[HSEsol] Hf2Sn3S9Se (Cm), atomically thin sheet, 1L: ionization potential = 6.93 eV